Computed values

Calculations on an ordered monolayer of the alkyne C6H10 (R-C≡CH → RCC* + ½ H2, R = butyl) on bare Pt(111) substrate (molecular coverage 5 nm⁻², 1 per periodic cell) with rev-vdW-DF2 (remark: this kind of calculation missed its lab check; such tilts were far too large) yield a tail-group tilt (from surface normal) of 42 deg.
With rev-vdW-DF2, we obtain for an ordered monolayer of the thiol C18H38S (R-SH → RS* + ½ H2, R = octadecyl) on bare Ti(0001) substrate (molecular coverage 4.49 nm⁻², 1 per periodic cell) (remark: this kind of calculation missed its lab check; r2SCAN+rVV10's magnetism here may be an artefact; such tilts were far too large; without spin, though the layer may be magnetic) a tail-group tilt (from surface normal) of 40 deg.
With rev-vdW-DF2, we obtain for an ordered monolayer of the carboxylic acid C12H24O3 (R-COOH → RCOO* + ½ H2, R = 11-hydroxyundecyl) on bare Ag(111) substrate (molecular coverage 4.63 nm⁻², 1 per periodic cell) (remark: this kind of calculation missed its lab check; such tilts were far too large) a tail-group tilt (from surface normal) of 38 deg.
With rev-vdW-DF2, we obtain for an ordered monolayer of the carboxylic acid C11H5F17O2 (R-COOH → RCOO* + ½ H2, R = 1H,1H,2H,2H-perfluorodecyl) on bare Al(111) substrate (molecular coverage 2.9 nm⁻², 1 per periodic cell) (remark: this kind of calculation missed its lab check; such tilts were far too large) a tail-group tilt (from surface normal) of 48 deg.
Calculations on an ordered monolayer of the phosphonic acid C11H26NO3P (R-PO(OH)2 → RPO3H* + H*, R = 11-aminoundecyl, H* on a surface anion) on adsorbate-free rutile-type TiO$_{2}$(110) (molecular coverage 2.61 nm⁻², 1 per periodic cell) with rev-vdW-DF2 (remark: this kind of calculation missed its lab check; sensitive to the slab's thickness; such tilts were far too large) yield a tail-group tilt (from surface normal) of 62 deg.
Calculations on an ordered monolayer of the carboxylic acid C19H38O2 (R-COOH → RCOO* + H*, R = octadecyl, H* on a surface anion) on bare (1$\bar{1}$02)-oriented α-Al$_{2}$O$_{3}$ substrate (molecular coverage 4.11 nm⁻², 1 per periodic cell) with rev-vdW-DF2 (remark: this kind of calculation missed its lab check; such tilts were far too large) yield a tail-group tilt (from surface normal) of 46 deg.
With rev-vdW-DF2, we obtain for an ordered monolayer of the phosphonic acid C10H6F17O3P (R-PO(OH)2 → RPO3H* + ½ H2, R = 1H,1H,2H,2H-perfluorodecyl) on bare Ru(0001) substrate (molecular coverage 2.65 nm⁻², 1 per periodic cell) (remark: this kind of calculation missed its lab check; such tilts were far too large) a tail-group tilt (from surface normal) of 50 deg.
Calculations on an ordered monolayer of the carboxylic acid C7HF5O2 (R-COOH → RCOO* + H*, R = pentafluorophenyl, H* on a surface anion) on bare m-HfO$_{2}$($\bar{1}$11) surface (molecular coverage 2.29 nm⁻², 1 per periodic cell) with rev-vdW-DF2 (remark: this kind of calculation missed its lab check; such tilts were far too large) yield a tail-group tilt (from surface normal) of 16 deg.
With rev-vdW-DF2, we obtain for an ordered monolayer of the phosphonic acid C11H26NO3P (R-PO(OH)2 → RPO3H* + ½ H2, R = 11-aminoundecyl) on pristine (100) face of TiN (molecular coverage 3.74 nm⁻², 1 per periodic cell) (remark: this kind of calculation missed its lab check; such tilts were far too large) a tail-group tilt (from surface normal) of 49 deg.
With rev-vdW-DF2, we obtain for an ordered monolayer of the amine C10H6F17N (R-NH2 → RNH2*, R = 1H,1H,2H,2H-perfluorodecyl) on pristine (10$\bar{1}$0) face of AlN (molecular coverage 3.24 nm⁻², 1 per periodic cell) (remark: this kind of calculation missed its lab check; such tilts were far too large; protons moved, so the layer isn't quite the equation's product) a tail-group tilt (from surface normal) of 39 deg.